Compound, Space group, Functional, Result
Tl2Ag2SnTe4, Fmm2, r²SCAN, enthalpy of formation -0.26 eV/atom
AlTi4N3, P63/mmc, r2SCAN+rVV10, hyperbolic window width ΔE 0.00 eV; chroma C* 10; lightness L* 84; redness (a*) -1; b* 10; smallest principal value of ħω_p 1.67 eV
(001)-oriented NaBa4Cd3 surface, P4/mmm, r²SCAN, work function φ 2.55 eV
Zr3Si2, P4/mbm, rev-vdW-DF2, magnetization M 0.00 μ_B/atom
Ag2MgGeO4, Pc, r²SCAN, theoretical density 5.67 g/cm³; energy above the convex hull of competing phases 41 meV atom⁻¹; atomisation energy per atom 4.30 eV/atom
K2SnTe3, Cmce, HSE, calculated min. direct gap 1.65 eV
(001)-oriented inverse spinel Mg2SnO4 surface, Imma, r2SCAN+rVV10, surface formation energy 1.56 J/m2
(01-15)-oriented Ac2Ge2Te surface, R-3m, r2SCAN+D4, surface formation energy 0.74 J/m2